Cu8NbTaTi2 (C2/m), biaxially strained by +2% in the (010) plane by r2SCAN+SOC -> near-Fermi-level density of states (DOS, window half-width ≈ 0.4 eV) 0.421 states/eV per atom
CuTi5 (P4/mmm) by r²SCAN -> volume 16.3 Å³/atom